DFT results

compound	space group	theory	remark	energy relative to the composition-weighted average of ZnO and CuO in their Fm-3m forms [meV/atom]
ZnCuO2	#123	DFT (LDA)	doubtful: it includes the strain energy of another functional's geometry	1.600
ZnCu3O4	Pm-3m	HSE06+D3(BJ)	doubtful: the cell and its end members may not have kept one structure	-2.569